Simulation summary

fluorinated alpha-Al2O3(0001), 15.3 F/nm², reaction Al(CF3COO)* + F* + CF3COOH(g) → Al(CF3COO)2* + HF(g) at a top Al atom (originally bonded to 3 O and 3 F), surface area of 1.37 nm² per cell
functional: ωB97M-V//r²SCAN+rVV10
remark: not checked against measurements; a state may be metastable
reaction energy of the ligand's uptake: 0.84 eV

(101) ZnF2, reaction Zn(hfac)* + F* + Hhfac(g) → Zn(hfac)2* + HF(g) at a top Zn atom (originally bonded to 5 F), surface area of 1.32 nm² per cell
functional: HSE06-D3(BJ)//r²SCAN+rVV10
remark: not checked against measurements; a state may be metastable
reaction energy of the ligand's uptake: -0.09 eV

surface reaction HfBr2(a) → HfBr(a) + Br(a) on the Si termination of HfSi(210) (unit cell axes b < c < a)
functional: RPBE//rev-vdW-DF2
remark: this method puts whole depositions too far uphill
reaction energy (each species adsorbed separately): 0.98 eV

monoclinic ZrO2 [P21/c], F on O's site next to N on O's site, charge +1, spin 1/2, on the O site with 3 Zr at a mean 2.09 Å and the O site with 3 Zr at a mean 2.09 Å, about C1 symmetry, nucleus: Zr with 5 O at 2.05 to 2.22 Å, 1 N at 2.13 Å and 1 F at 2.35 Å, 2.13 Å from the atom with the most spin
functional: PBEsol on HSE06 geometries
remark: this charge is never the stable one; the isotropic part is numerically unsure by about 3 MHz; the isotropic part lacks core polarization
isotropic ⁹¹Zr hyperfine coupling a: 12.3 MHz

a-InGaZnO4 (6.9 OH/nm²), Sn atom (in Br2HOSn; bonded to O and 2 Br, and to 3 O of the surface) of the adsorbed product of the step O-SnBr3* + H2O → O-SnBr2(OH)* + HBr (earlier: SnBr4 binds at O-H and loses Br as HBr), 0.86 nm⁻² coverage
functional: r²SCAN ΔSCF on r²SCAN+rVV10 geometries
remark: its lab check passed, but had no case like this; one small patch, and a learned potential made the glass; the surface is metastable, as it has a lower form; its calibration, in a metal, may not carry over; the product may have lower forms
core-level Sn 3d5/2 binding energy (from the vacuum level of the adsorbate-free surface, calibrated to one measured line): 491.84 eV

germanium dangling bond with two Si back-bonds and one Ge back-bond near the SiO2/Si0.5Ge0.5(001) interface, Si0.5Ge0.5 relaxed, 0.9 Å into the Si0.5Ge0.5 from interface 1, total charge -1, reaction: Ge-H + H in a bond of the channel → bare Ge + H2
functional: r²SCAN + transition-state theory with a kT/h prefactor
remark: one path at one site in one model; the bonds that change differ from those named; the same calculation in HSE06 missed its lab check
log10 of the zero-point-corrected forward rate per second (at 125 °C): 8.4
log10 of the zero-point-corrected forward rate per second (at 400 °C): 10.5
log10 of the zero-point-corrected reverse rate per second (at 125 °C): 10.2
log10 of the zero-point-corrected reverse rate per second (at 400 °C): 11.5

Pd diffusion along the coincidence interface of Cu(111) with β-Si3N4(0001), 9:1 supercell match, relative rotation 0°, with the strain (-0.3% and -0.3%) applied to Si3N4
functional: GGA-PBEsol
remark: the same calculation in r2SCAN missed its lab check; an idealized interface; may depend on the cell's width
activation energy in the easiest direction minus the bulk's: -0.23 eV
activation energy in the easiest direction minus the bulk's, plus the segregation energy: -0.36 eV

HfO2/Si(001) interface with a nearby oxygen vacancy, 1.1 Å into the amorphous HfO2 from interface 1, the upper (001) face of Si against HfO2, total charge 0, reaction: the O vacancy + H2 → 2 H on its cations
functional: r2SCAN meta-GGA
remark: one path at one site in one model; the bonds that change differ from those named; not checked against measurements
energy of the final state relative to the neutral site alone and H2 in the gas: -0.09 eV

the reaction cyclo[C(CH3)(Si)CHCHCHCH]* → (MeCp)* + Si* on Si-terminated ZrSi2(021) (axes c < a < b)
functional: RPBE//rev-vdW-DF2
remark: not checked against measurements
reaction energy (each species adsorbed separately): 0.00 eV

rutile O2Sn [#136], Mg interstitial (Mg_{i}), charge state +2, free-carrier scattering neglected, defect concentration 1 × 10²⁰ cm⁻³
functional: r²SCAN + T-matrix and Boltzmann transport
remark: this method missed its lab check on dopants that give free carriers; the defect's scattering is probably a little low
mean phonon-defect scattering rate from the force-constant change alone (1.5 THz): 2.3 ns⁻¹
mean phonon-defect scattering rate from the force-constant change alone (2 THz): 8.7 ns⁻¹
mean phonon-defect scattering rate from the force-constant change alone (3 THz): 68 ns⁻¹
mean phonon-defect scattering rate from the force-constant change alone (4 THz): 84 ns⁻¹
mean phonon-defect scattering rate from the force-constant change alone (6 THz): 110 ns⁻¹
mean phonon-defect scattering rate from the force-constant change alone (8 THz): 130 ns⁻¹

transition state of the gas-phase ligand exchange MoHCp(CO)3 + SiH2Cl2 → MoCpCl(CO)3 + SiH3Cl, singlet pathway
functional: ωB97X-D3(BJ)
magnitude of the imaginary frequency: 168 cm-1
Mo-Si distance (additional bond between the two reactants): 3.25 Å
Mo-Si Mayer bond order (additional bond between the two reactants): 0.16
total Hirshfeld charge on the first reactant's atoms: 0.42 e

amorphous In-Ga oxide (In:Ga = 2:1), Ga atom (bonded to 5 O at 1.82 to 2.13 Å), defect-free, quenched sample 8
functional: HSE06 on r²SCAN geometries
remark: such values missed their lab check; a learned potential made the glass
quadrupole coupling C_Q of ⁷¹Ga: -23.9 MHz

rhombohedral perovskite AlLaO3, Sr–H defect pair (Sr_{La}–H_{i}), C1-symmetric defect with net charge 0
functional: PBEsol at r²SCAN's lattice
bond length H-O (at the defect): 1.009 Å
distance H···O (to the nearest acceptor that the defect's H faces): 1.674 Å

α-cristobalite SiO2 cut along the (101) plane and hydroxylated to 4.9 Q³ Si–OH groups per nm², etch step (*CH2)Si(CH3)3 + HF(g) + NH3(g) → *CH3 + NH3(g) + SiF(CH3)3(g) (HF breaking the last Si-C back bond, with NH3 as the proton's relay), simulation cell of 1.63 nm²
functional: r²SCAN+rVV10
length of the new C-H bond in the product: 1.09 Å

excess helium atom in a-Ti35Al15N50, in one cell, at the most stable site, with nearby atoms N 2.40, N 2.44, N 2.47, Al 2.51, N 2.64, Al 2.73, N 2.73, Al 2.86, Ti 2.92, Ti 2.94, Ti 2.97, Ti 2.98, Ti 3.17, Ti 3.47, Ti 3.69 Å away
functional: r2SCAN meta-GGA
remark: a learned potential made the glass
vibrational frequency of He in the fixed host (lowest of three modes): 165 cm⁻¹
vibrational frequency of He in the fixed host (middle of three modes): 352 cm⁻¹
vibrational frequency of He in the fixed host (highest of three modes): 507 cm⁻¹

otherwise H-covered Si(110), band of the antisymmetric deformation of SnH3 bonded to Si (2 modes per cell) at the reacting site after the step SnH4(g) → SnH3* + H* (at two bonded surface atoms (bare Si and bare Si)), 1.3 nm² cell
functional: rev-vdW-DF2
remark: not checked against measurements; the product may have lower forms
infrared intensity (per cell, field normal to the surface): 2.4 km/mol

NH2NH adsorbed on Ir(211) precovered with 1.6 (MeCp) per nm², 1.82 nm² cell
functional: rev-vdW-DF2
net Bader charge on the adsorbate: -0.16 e
work function change on adsorption: -0.25 eV
highest harmonic wavenumber of the adsorbate: 3373 cm-1

4H-polytype SiC, (0001) surface with bilayer steps, remaining dangling bonds terminated by H, reaction AlCl3(g) → AlCl2* + Cl* (dissociative adsorption) at two neighbouring atoms of a step's edge (bare C and bare C), A = 2.62 nm² per surface cell
functional: ωB97M-V//r²SCAN+rVV10
remark: r2SCAN+rVV10 missed its lab check on barriers; a higher saddle may lie on the way; a spin crossing wasn't calculated; the saddle covers only a later part of the step; the saddle covers only part of the step
reverse barrier: 0.07 eV

CH3CH2I on CH2CHCHCH2-precovered Mo(110) (1.8 CH2CHCHCH2/nm²), in-plane cell area 1.12 nm²
functional: RPBE//rev-vdW-DF2
remark: the same calculation in rev-vdW-DF2 missed its lab check on clean surfaces; the layer has a lower arrangement that the search missed
adsorption energy (negative if bound): -0.31 eV
change in adsorption energy from the clean surface (positive if weaker): 0.25 eV

Ge substituted at the Zr position in non-crystalline Ni50Zr50, site-averaged
functional: PBEsol on r²SCAN geometries
remark: not checked against measurements; a learned potential made the glass; only 2 sites gave a value
substitution energy (against bulk Ge and bulk Zr): -0.73 eV

the gas-phase protolysis IrCl(CO)3 + (CH3)3CNH2 → Ir((CH3)3CNH)(CO)3 + HCl
functional: collision-limit rate theory on ωB97M-V//ωB97X-D3(BJ)
remark: this method missed its lab check on rates; no saddle was found, and the real rate may be far lower
log10 of an upper bound on the rate constant in cm³ molecule⁻¹ s⁻¹ (100 °C, high-pressure limit): -25.1
log10 of an upper bound on the rate constant in cm³ molecule⁻¹ s⁻¹ (200 °C, high-pressure limit): -22.1
log10 of an upper bound on the rate constant in cm³ molecule⁻¹ s⁻¹ (300 °C, high-pressure limit): -20.2
log10 of an upper bound on the rate constant in cm³ molecule⁻¹ s⁻¹ (400 °C, high-pressure limit): -18.8

monoclinic HfO2 [#14], Ca–N defect pair (Ca_{Hf}–N_{O}), charge +3, at a 3-fold site of O, C1 symmetry, local vibrational mode: the highest of 2
functional: RPBE at r²SCAN's lattice
remark: its lab check passed, but had no case like this; the structure may be metastable in r2SCAN
harmonic wavenumber (96-site cell, one k-point): 969 cm-1

GaAlAs2 (P-4m2) at a substitutional Si doping level of 1.4×10²¹/cm³ (12.5% of Al positions), ordered alloy, neutral dopants in a periodic supercell, undoped r2SCAN lattice parameters, without SOC
functional: r2SCAN meta-GGA
remark: the same calculation in HSE06 missed its lab check
calculated change in the band gap on doping (between the host-like band edges): -0.015 eV

excess boron atom in a-WN, in one cell, at the highest saddle of the easiest endless path, with nearby atoms N 1.48, N 1.50, W 2.14, W 2.31, W 2.60 Å away, without zero-point energy
functional: PBEsol on rescaled r²SCAN geometries
remark: not checked against measurements; a most stable site has a host atom moved to another place, and a lower one may have been missed; for H in metallic glasses such barriers are mostly above the measured ones; a learned potential made the glass
activation energy of diffusion: 2.34 eV

zincblende boron nitride, substitutional Cu on the B site, charge 0, spin 1, about C2v symmetry, nucleus: Cu with 4 N at 1.79 to 1.82 Å, part of the defect and with the most spin
functional: DD-PBE0 on HSE06 geometries
net spin on the atom (in its Voronoi cell): 0.795 electrons

a (001) superlattice of perovskite BaTiO3 and BaSnO3, 2 and 2 cation planes in turn, stress-free, space group Amm2, pseudocubic axes a ≤ b
functional: GGA-PBEsol
remark: not checked against measurements; its symmetry isn't settled
lattice constant a: 4.088 Å
lattice constant b: 4.088 Å
lattice constant c: 4.020 Å
volume per formula unit: 67.18 Å³
mean bond angle at the anions that join octahedra: 175.1 degrees
largest deviation of a cell angle from 90°: 0.2 degrees

amorphous Si2N2O surface with 1.7 NH2/nm², 3.4 OH/nm² and 3.4 NH/nm², etch step (*NH)2(*O)Si(OH) + HF(g) + HF(g) → (*NH)2SiF(OH) + *OH + HF(g) (HF breaking the Si-O back bond, with a second HF as the proton's relay), Si site with initial bond lengths Si-O 1.62, 1.66 Å and Si-N 1.70, 1.73 Å, breaking the 1.66 Å bond, 1.18 nm² cell
functional: HSE06-D3(BJ)//r²SCAN+rVV10
remark: not checked against measurements; one patch of a glass that a learned potential made; one site of one small amorphous model; the surface is metastable, as it has a lower form
co-adsorption energy of both molecules before reaction (negative if bound): -1.61 eV
reaction energy (from the separated reactants to the separated products, at the best site found): -0.77 eV

SiO2 film on the GaN(1-100) substrate, Ga atom (bonded to 3 N at 1.85 to 1.88 Å; 2.4 Å from the defect's centre; 4.6 Å into the GaN from the interface) (the lower in binding energy of 2 such) at an N vacancy (charge +3; 3.4 Å into the GaN from the interface) in a stack
functional: HSE06 ΔSCF
remark: atoms' shifts narrowly missed their lab check; one small model of the interface
core-level Ga 2p binding-energy shift (relative to the mean line inside the GaN without the defect): 2.16 eV

a free-standing (110) film of 6 cation layers cut from rutile (P42/mnm) GeO2, 2×1 cell, bare, doped with 2 Y for Ge and 1 O vacancy per 36 Å² cell, dopants in the outermost cation layer
functional: r²SCAN+rVV10
remark: not checked against measurements; the k-mesh can miss a band edge
ionisation energy (face near the dopants): 7.58 eV
ionisation energy (far face): 8.18 eV
electron affinity (face near the dopants): 5.40 eV
electron affinity (far face): 5.99 eV
calculated band gap (counting any surface states): 2.19 eV

hydrolytic Si–N scission by the acid H3O⁺(aq) in a Si(NH2)3-NH2 cluster representing silicon nitride, explicit solvation by 6 further H2O, 1 mol dm⁻³ etchant, by an associative mechanism
functional: ωB97M-V/SMD//B3LYP-D4
remark: this method missed its lab check; ωB97M-V's Si-N barriers are far below those from measured etch rates
gas-phase electronic part of the Gibbs energy barrier at 25 °C: 24.5 kJ/mol
continuum solvation part of the Gibbs energy barrier at 25 °C: 42.0 kJ/mol
zero-point part of the Gibbs energy barrier at 25 °C: -19.7 kJ/mol
thermal enthalpy part of the Gibbs energy barrier at 25 °C: 5.7 kJ/mol
entropic (-TΔS) part of the Gibbs energy barrier at 25 °C: -13.7 kJ/mol

a single H adatom on Pt(100)
functional: r²SCAN+rVV10
remark: not checked against measurements
adsorption energy from the free atom (negative if bound): -3.136 eV

wet-chemical oxidation by aqueous ClO⁻ of the Ge-H bond in GeH3-H, 3 additional explicit water molecules, 1 M etchant, single-step oxidation
functional: DLPNO-CCSD(T)/CBS//B3LYP-D4 plus ωB97M-V/SMD solvation
remark: this method missed its lab check; the change with temperature is unreliable; B3LYP-D4 and ωB97M-V disagree, so the saddle may be misplaced; only the oxidant's O transfer was searched, and its Cl transfer may be much faster; ωB97M-V's barriers for Ge and SiGe are far above those from measured etch rates
log10 of the Eyring rate per bond in s⁻¹ (80 °C, 1 mol/L of etchant): -6.8